Ca₂Al₂Se₅ in P3̄m1, No. 164
functional: r2SCAN+rVV10
closest Al–Se contact distance: 2.28 Å
closest Ca–Se contact distance: 2.85 Å

ZnAu₂F₈ in P4/mcc, No. 124
functional: r²SCAN
closest Au–F contact distance: 1.94 Å
closest Zn–F contact distance: 2.16 Å

In₄SnTe₅ in I4/mmm, No. 139
functional: r2SCAN+rVV10
closest In–Te contact distance: 3.08 Å
closest Sn–Te contact distance: 3.11 Å

KSbF₅ in Cm, No. 8
functional: r²SCAN
closest Sb–F contact distance: 1.89 Å
closest K–F contact distance: 2.61 Å